DFT results

We ran r²SCAN on orthorhombic Ti₃MoN₂ (Imm2) (-1.5% strain applied along the [010] axis) and found that its largest N–ligand distance in the first coordination shell is 2.105 Å.

When hexagonal ZrMoN₂ (P6̄m2) is calculated with LDA (remark: doubtful: it includes the strain energy of another functional's geometry), the E_form is -1.29 eV per atom.